{"compound": "W₂N", "space_group": "I4₁/amd, tetragonal", "system": "suspended (001)-oriented film, 0.79 nm in thickness,, slab of 12 atomic layers cleaved to leave W 0.14 Å above the underlying N plane on each face", "method": "r2SCAN meta-GGA", "remark": "this method missed its lab check on elements' work functions", "electron work function [eV]": 3.77}
{"compound": "MoSi2", "space_group": "I4/mmm", "system": "free-standing 1.19 nm thick (101) film, 12 atomic layers, both faces Si-terminated and cut 0.99 Å above the next Mo layer, with 7.4 F atoms/nm² adsorbed in an ordered layer on the top face", "method": "PBEsol on rescaled r2SCAN geometries", "remark": "this method missed its lab check on elements' work functions", "work function Φ averaged over both faces [eV]": 4.91}
{"compound": "CuAl₂", "space_group": "I4/mcm, tetragonal", "system": "suspended (110)-oriented film, 4.8 nm in thickness,, 45-atomic-layer slab with two Al-terminated surfaces, each cleaved 1.35 Å above the underlying Al layer", "method": "RPBE on rescaled r2SCAN geometries", "remark": "this method missed its lab check on elements' work functions", "electron work function [eV]": 4.33}
{"compound": "clean Al(100) surface after uptake of 3.1 S atoms/nm²", "system": "A = 1.27 nm² per surface cell", "method": "rev-vdW-DF2//r2SCAN+rVV10", "remark": "a rebuilt layer, which a real surface needn't reach; r2SCAN+rVV10 missed its lab check on level shifts", "E_vac − EF [eV]": 4.67, "work-function difference, modified minus unmodified surface [eV]": 0.23}
{"compound": "clean Ru(101̄0) surface after uptake of 2.2 S atoms/nm²", "system": "A = 0.92 nm² per surface cell", "method": "RPBE//r2SCAN+rVV10", "remark": "r2SCAN+rVV10 missed its lab check on level shifts; r2SCAN+rVV10's magnetism here may be an artefact", "E_vac − EF [eV]": 4.61, "work-function difference, modified minus unmodified surface [eV]": 0.04}
{"compound": "Ta", "space_group": "Im3̄m, cubic", "system": "suspended (111)-oriented film, 2.96 nm in thickness,, thickness of 31 atomic planes", "method": "PBEsol on rescaled r2SCAN geometries", "remark": "this method missed its lab check on elements' work functions", "electron work function [eV]": 3.90}
{"compound": "clean Au(100) surface after uptake of 5.9 H atoms/nm²", "system": "A = 1.34 nm² per surface cell", "method": "r2SCAN+rVV10", "remark": "this method missed its lab check on level shifts", "E_vac − EF [eV]": 5.18, "work-function difference, modified minus unmodified surface [eV]": 0.06}
{"compound": "clean Rh(100) surface after uptake of 13.9 F atoms/nm²", "system": "A = 1.15 nm² per surface cell", "method": "RPBE//r2SCAN+rVV10", "remark": "r2SCAN+rVV10 missed its lab check on level shifts", "E_vac − EF [eV]": 7.12, "work-function difference, modified minus unmodified surface [eV]": 2.20}
{"compound": "TaP", "space_group": "I4₁md, tetragonal", "system": "suspended (001)-oriented film, 0.57 nm in thickness,, 4 atomic planes, different top and bottom terminations (top: Ta), ordered array of 9 H adatoms per nm² on the upper surface", "method": "RPBE on rescaled r2SCAN geometries", "remark": "this method missed its lab check on elements' work functions; the relaxation wasn't fully converged", "work function Φ averaged over both faces [eV]": 5.12}
{"compound": "initially bare Cu(100), after adsorbing 11.8 S per nm²", "system": "1.01 nm² cell", "method": "rev-vdW-DF2//r2SCAN+rVV10", "remark": "a rebuilt layer, which a real surface needn't reach; r2SCAN+rVV10 missed its lab check on level shifts", "E_vac − EF [eV]": 5.45, "work-function difference, modified minus unmodified surface [eV]": 0.70}
{"compound": "atomic H adsorbed on the Al/Cu-terminated (001) surface of η2-CuAl (axis setting b < c < a)", "system": "lateral cell area: 1.23 nm²", "method": "rev-vdW-DF2", "Φ(θ = 0.8 nm⁻²) [eV]": 4.33, "average Bader charge per adsorbate at a coverage of 0.8 nm⁻² [e]": -0.71, "Φ(θ = 4.1 nm⁻²) [eV]": 4.75, "average Bader charge per adsorbate at a coverage of 4.1 nm⁻² [e]": -0.62, "Φ(θ = 6.5 nm⁻²) [eV]": 5.04, "average Bader charge per adsorbate at a coverage of 6.5 nm⁻² [e]": -0.60}
{"compound": "Pd₂Al₃", "space_group": "P3̄m1, trigonal", "system": "freestanding [21̄1̄0]-oriented nanowire, 0.49 nm in diameter,, 5 atoms/cell, cell formula Al₃Pd₂", "method": "RPBE on rescaled r2SCAN geometries", "remark": "this method missed its lab check on elements' work functions; partly reconstructed from the ideal cut", "electron work function [eV]": 3.84}
{"compound": "Al2Sc", "space_group": "Fd-3m", "system": "free-standing 2.4 nm thick (111) film, 21 atomic layers, both faces Al-terminated and cut 1.64 Å above the next Sc layer", "method": "r2SCAN meta-GGA", "remark": "this method missed its lab check on elements' work functions", "electron work function [eV]": 4.39}
{"compound": "Mo", "space_group": "Im3̄m, cubic", "system": "suspended (111)-oriented film, 1.18 nm in thickness,, 13-atomic-layer slab, ordered H adsorption on the top side at a coverage of 5.8 × 10¹⁴ atoms/cm²", "method": "RPBE on rescaled r2SCAN geometries", "remark": "this method missed its lab check on elements' work functions", "work function Φ averaged over both faces [eV]": 3.88}
{"compound": "Al₃Zr", "space_group": "I4/mmm, tetragonal", "system": "freestanding [110]-oriented nanowire, 0.56 nm in diameter,, D023, Al₆Zr₂ per 8-atom repeat", "method": "PBEsol on rescaled r2SCAN geometries", "remark": "this method missed its lab check on elements' work functions; partly reconstructed from the ideal cut", "electron work function [eV]": 3.60}
{"compound": "TaC", "space_group": "Fm3̄m, cubic", "system": "suspended (111)-oriented film, 1.93 nm in thickness,, 15-atomic-layer slab with two Ta-terminated surfaces", "method": "RPBE on rescaled r2SCAN geometries", "remark": "this method missed its lab check on elements' work functions", "electron work function [eV]": 4.62}